Simulation summary

Calculations on the (110) surface of Al2 Ni1 Ru1 (P4/mmm) (film thickness 10.5 Å) with GGA-PBEsol yield an E_vac − E_F of 4.88 eV.
Calculations on the (11-20) surface of C1 Ge1 Si2 (P3m1) (film thickness 5.1 Å) with GGA-PBEsol yield an E_vac − E_F of 4.99 eV.
With GGA-PBE, we obtain for the (10-10) surface of Bi2 Li3 Y1 (P-3m1) (film thickness 12.1 Å) an E_vac − E_F of 3.70 eV.
With LDA, we obtain for the (001) surface of Ag2 Sc1 (I4/mmm) (film thickness 13.5 Å) an E_vac − E_F of 4.76 eV.
With GGA-PBEsol, we obtain for the (010) surface of Ag2 Al1 Cu1 (Cm) (film thickness 7.4 Å) an E_vac − E_F of 4.39 eV.
Calculations on the (11-20) surface of MoSiC2 (R3m) (4.7 Å film) with GGA-PBE yield an E_vac − E_F of 4.67 eV.
With GGA-PBE, we obtain for a (110)-cut slab of Au1 In1 Sn1 (thickness ≈ 9 Å) an E_vac − E_F of 4.13 eV.
With r²SCAN, we obtain for the (100) surface of Ge1 Pd1 Pt1 Si1 (Pmn2_1) (film thickness 7.2 Å) an E_vac − E_F of 4.75 eV.
Calculations on As substituting for Se (site 2 of 3) in a sheet of Sb2Se3 (16.7% As) with GGA-PBEsol (remark: doubtful) yield an E_vac − E_F of 4.95 eV.
Calculations on a (11-20)-cut slab of Ga2 Y1 (≈13 Å thick, Ga → Pb substitution at the outermost Ga sites) with GGA-PBE yield an E_vac − E_F of 3.92 eV.
With PW91, we obtain for the (11-20) surface of ZrTi2C (P63/mmc) (6.1 Å film) an E_vac − E_F of 2.67 eV.
Calculations on the (11-20) surface of Ag1 Al1 (R-3m) (film thickness 10.4 Å) with GGA-PBE yield an E_vac − E_F of 4.24 eV.